DFT results

Within DFT-PBEsol, MnFe2Ni3 (C2/m) (remark: doubtful) is found to have a volume of 10.7 Å³ per atom.

W2Ta (P63/mmc) was studied in DFT-r2SCAN, where its volume equals 17.3 Å³ per atom.

Cu5Ag2 (I4/mmm) was studied in DFT-PBEsol, where its volume equals 12.9 Å³ per atom.

Cd2SSe (I-42d) was studied in PET-OMAD-S+D3(BJ) (machine-learned potential), where its volume equals 25.6 Å³ per atom.

Within DFT-r2SCAN, In2ZnMg3 (P4/mmm) is found to have a volume of 20.9 Å³ per atom.

Within DFT-HSE06, NbHf5B4 (P4/m) is found to have a volume of 14.3 Å³ per atom.

Tl2ZrCl4Br2 (C2/m) was studied in DFT-PBEsol, where its volume equals 29.2 Å³ per atom.

CuNaCsP (P21/m) was studied in DFT-HSE06, where its volume equals 29.0 Å³ per atom.